Simulation summary

Within GGA-PBEsol, the (010) face of PdNiGe2 [P2_1/m] (5.2 Å slab) is found to have an average nearest-neighbor distance ⟨d_NN⟩ of 2.341 Å, a geometric slab thickness excluding atomic radii of 3.430 Å and a smallest interatomic separation of 2.279 Å. Within GGA-PBE, an In-on-Pt substitution in a sheet of platinum ditelluride (doped with 25% indium) is found to have a calculated width of the largest electronic gap close to E_F of 0.509 eV and a calculated occupied-unoccupied gap of 0.000 eV.